First-principles data

r²SCAN+rVV10 predicts that the reaction Si(OEt)4 → Si(OEt)3* + OEt* (dissociative adsorption) on bare Si(100)-p(2×2) with asymmetric dimers (calculated in a cell of 1.18 square nanometers) (remark: so low a frequency is only rough) has a lower limit on ν<sub>i</sub> of the TS imaginary mode of 35 cm⁻¹.